{"formula": "triclinic Zn3CdSSe2Te", "sg": "P1", "case": "+1.6% [001] uniaxial strain", "xc": "PBEsol", "softest optical mode frequency at q = 0 (negative if unstable) [cm-1]": 56.87}
{"formula": "tetragonal Ti2NiAg", "sg": "P4/mmm", "xc": "rSCAN", "mean density of states in a window of roughly ±0.2 eV centred on E_F [states/eV per atom]": 1.229, "avg. Fermi velocity v_F [10⁵ m/s]": 2.828}
{"formula": "In3GaP2Sb2", "sg": "Cm", "case": "at 3 GPa", "xc": "SG4", "calculated bandgap energy [eV]": 0.00}
{"formula": "LaScCu2O4", "sg": "P-3m1", "xc": "SevenNet-l3i5+D3(BJ) (machine-learned potential)", "mean atomic volume [A^3/atom]": 15.4}